Simulation summary

Compound  Symmetry  System  Functional  Remark  Result
ZnO(0001) (wurtzite, hydroxylated, 5.6 bridging OH/nm²)  -  surface Zn atom (bonded to 3 O, and to O of the adsorbate; 1.4 Å below the adsorbate-free surface's top heavy atom) beside the adsorbed product of the step OH* + EtOH → OEt* + H2O, coverage = 0.92/nm2  r²SCAN on r²SCAN+rVV10 geometries  the slab has an unscreened polarization field; the product may have lower forms  Bader charge on Zn in the ground state 1.27 e; Bader charge on core-ionised Zn, counting the hole's positive charge 1.84 e
cubic TiRu  Pm-3m, No. 221  zinc diffusion via vacancies, Ti-site substitutional–vacancy pair, vacancy also on the Ti site  r2SCAN  -  Q_Bader(Zn), lowest-energy state 0.16 e; magnetic moment of Zn in the lowest-energy state 0 μB; relaxation volume in the lowest-energy state -8.3 Å³; nearest zinc-ruthenium separation in the lowest-energy state 2.68 Å; nearest zinc-titanium separation in the lowest-energy state 2.98 Å
RuSi  Pm-3m  Zn migration by the vacancy mechanism, on Si's site, paired with a vacancy of Si  r2SCAN  -  QTAIM (Bader) net atomic charge of Zn at the saddle point 0.37 e; m_Zn at the TS 0 μB; transition-state relaxation volume 1.1 Å³; closest Zn-Ru contact in the saddle-point configuration 2.30 Å